| Formula | Symmetry | Functional | Result |
|---|---|---|---|
| Cr4GaNiS8 | F-43m | r²SCAN | valence-band separation E_v1 − E_v2 within the VBM spin channel 0.00 eV |
| YBi2NiO6 | R3 | r2SCAN+U | largest sphere-integrated spin magnetic moment 1.74 Bohr magnetons |